When the elementary step *NH → *H + *N on the Ni/Si-terminated (111) surface of NiSi is calculated with optB88-vdW//rev-vdW-DF2 (remark: the same calculation in rev-vdW-DF2 missed its lab check), the activation barrier from the adsorbed reactant is 1.47 eV.
When breakdown of CH2C(O)CHC(C)O already adsorbed on ruthenium (10-11) into CH2C(O)CHCO* and adsorbed C is calculated with RPBE//rev-vdW-DF2, the activation barrier from the adsorbed reactant is 0.99 eV.
When the reaction SiBr3N(CH3)2* → SiBr2N(CH3)2* + Br* on Si-terminated hexagonal MoSi2(10-11) is calculated with optB88-vdW//rev-vdW-DF2 (remark: the same calculation in rev-vdW-DF2 missed its lab check; the saddle is mainly another motion than the bond's breaking), the activation barrier from the adsorbed reactant is 0.70 eV and the energy of the transition state relative to the gas-phase reactant is -0.17 eV.
We ran r2SCAN+rVV10//rev-vdW-DF2 on Mo(NH)(CO)_ads → Mo(NH)_ads + CO_ads on Mo2N(001) (β phase, Mo/N surface termination) (remark: the same calculation in rev-vdW-DF2 missed its lab check; an earlier saddle may be higher) and found that its activation barrier from the adsorbed reactant is 0.79 eV.
We ran r2SCAN+rVV10//rev-vdW-DF2 on the reaction SiF(CH3)2* → Si(CH3)2* + F* on Ir(111) (remark: the same calculation in rev-vdW-DF2 missed its lab check) and found that its activation barrier from the adsorbed reactant is 1.29 eV.
We ran RPBE//rev-vdW-DF2 on the reaction AlClI2* → AlClI* + I* on Al/Co-terminated CoAl(110) (remark: an adsorbate has partly split) and found that its activation barrier from the adsorbed reactant is 0.12 eV.
When the formation of NH2* and an adsorbed hydrogen atom from NH3* on silicon-terminated C49-type TiSi2(021) (Miller indices for a < c < b) is calculated with rev-vdW-DF2 (remark: this method missed its lab check), the activation barrier from the adsorbed reactant is 0.57 eV and the energy of the transition state relative to the gas-phase reactant is -0.19 eV.
We ran rev-vdW-DF2 on the reaction SiI2OCH3* → CH3O* + SiI2* on Si-terminated NbSi2(10-12) (remark: this method missed its lab check) and found that its activation barrier from the adsorbed reactant is 0.30 eV.